Computed values

Within r2SCAN meta-GGA, NbWO4 (100) (Cmmm) (10.5 Å film) is found to have an average nearest-neighbor distance ⟨dNN⟩ of 1.958 angstrom, an extent of the slab's atomic coordinates along the surface normal of 9.867 angstrom and a shortest interatomic distance of 1.829 angstrom.

In2Al3P2As3 (11-20) (R3m) (6.2 Å film) was studied in DFT (PBE), where its average nearest-neighbor distance ⟨dNN⟩ equals 2.451 angstrom, its extent of the slab's atomic coordinates along the surface normal equals 4.940 angstrom and its shortest interatomic distance equals 2.340 angstrom.

The (110) surface of rutile GeO2 (P42/mnm) (12.7 Å film) was studied in DFT (PBE), where its average nearest-neighbor distance ⟨dNN⟩ equals 1.865 angstrom, its extent of the slab's atomic coordinates along the surface normal equals 12.15 angstrom and its shortest interatomic distance equals 1.814 angstrom.

The (001) surface of ZnSnSb2 (P-4m2) (4.7 Å film) was studied in DFT (PBEsol), where its average nearest-neighbor distance ⟨dNN⟩ equals 2.877 angstrom, its extent of the slab's atomic coordinates along the surface normal equals 3.552 angstrom and its shortest interatomic distance equals 2.877 angstrom.

Within DFT (PBEsol), InGaO3 (0001) (R-3) (14.1 Å film) is found to have an average nearest-neighbor distance ⟨dNN⟩ of 1.988 angstrom, an extent of the slab's atomic coordinates along the surface normal of 12.04 angstrom and a shortest interatomic distance of 1.919 angstrom.

Within DFT (PBE), the (11-20) facet of NiAl3 (nickel trialuminide) (R-3m) (8.6 Å film) is found to have an average nearest-neighbor distance ⟨dNN⟩ of 2.494 angstrom, an extent of the slab's atomic coordinates along the surface normal of 7.127 angstrom and a shortest interatomic distance of 2.328 angstrom.

A (001) slab of SnO2 (tin dioxide) (about 8 Å thick, with V for the outermost Sn) was studied in DFT (PBE), where its average nearest-neighbor distance ⟨dNN⟩ equals 1.919 angstrom, its thickness between the outermost atoms equals 6.261 angstrom and its dNN between a substituted site and the rest of the film equals 1.810 angstrom.

Within DFT (PBEsol), ZrMoN2 (11-20) (P-6m2) (6.0 Å film) is found to have an average nearest-neighbor distance ⟨dNN⟩ of 2.063 angstrom, an extent of the slab's atomic coordinates along the surface normal of 4.596 angstrom and a shortest interatomic distance of 1.990 angstrom.

Within rev-vdW-DF2, a free-standing 2D crystal of Ta2PdSe6 (C2/m) (1 layer) is found to have an average nearest-neighbor distance ⟨dNN⟩ of 2.540 angstrom, a thickness between the outermost atoms of 3.933 angstrom, a lattice constant a of 3.377 angstrom and a cell length b of 18.95 angstrom.

Within DFT (PBEsol), ScAlP2 (11-20) (P3m1) (8.0 Å film) is found to have an average nearest-neighbor distance ⟨dNN⟩ of 2.377 angstrom, an extent of the slab's atomic coordinates along the surface normal of 6.511 angstrom and a shortest interatomic distance of 2.303 angstrom.

Within DFT (PBEsol), Si2CGe (11-20) (R3m) (5.0 Å film) is found to have an average nearest-neighbor distance ⟨dNN⟩ of 1.999 angstrom, an extent of the slab's atomic coordinates along the surface normal of 4.697 angstrom and a shortest interatomic distance of 1.807 angstrom.

Within DFT (PBE), the (11-20) surface of MgSnAs2 (R3m) (6.4 Å film) is found to have an average nearest-neighbor distance ⟨dNN⟩ of 2.579 angstrom, an extent of the slab's atomic coordinates along the surface normal of 4.998 angstrom and a shortest interatomic distance of 2.520 angstrom.

Ta3Ge4Si2 (001) (C2) (6.7 Å film) was studied in DFT (PBEsol), where its average nearest-neighbor distance ⟨dNN⟩ equals 2.623 angstrom, its extent of the slab's atomic coordinates along the surface normal equals 4.932 angstrom and its shortest interatomic distance equals 2.577 angstrom.

Within DFT (PBE), a (11-20) slab of ordered GaP0.5Sb0.5 (about 8 Å thick, with Bi for the outermost Sb) is found to have an average nearest-neighbor distance ⟨dNN⟩ of 2.446 angstrom, a thickness between the outermost atoms of 7.503 angstrom and a dNN between a substituted site and the rest of the film of 2.699 angstrom.

The (100) facet of MgSiO3 (magnesium metasilicate) (C2/m) (15.5 Å film) was studied in DFT (PBEsol), where its average nearest-neighbor distance ⟨dNN⟩ equals 1.775 angstrom, its extent of the slab's atomic coordinates along the surface normal equals 14.42 angstrom and its shortest interatomic distance equals 1.624 angstrom.

Pb6S3SeTe2 (100) (C2/m) (6.6 Å film) was studied in DFT (PBE), where its average nearest-neighbor distance ⟨dNN⟩ equals 2.828 angstrom, its extent of the slab's atomic coordinates along the surface normal equals 5.022 angstrom and its shortest interatomic distance equals 2.564 angstrom.